DFT results

Formula, System, Functional, Remark, Infrared intensity per cell for polarization perpendicular to the surface [km/mol]
Q³ α-cristobalite SiO2(101) surface (4.9 SiOH nm⁻²), "band of the O-H stretch of OH bonded to Hf (2 modes per cell) at the reacting site before the step O-Hf(NEtMe)(OH)2* + H2O → O-Hf(OH)3* + HNEtMe (earlier: Hf(NEtMe)4 binds at O-H and loses NEtMe as HNEtMe, then H2O replaces the grafted group's NEtMe with OH, releasing HNEtMe (twice)), cell area 1.6 nm²", rev-vdW-DF2, not checked against measurements, 14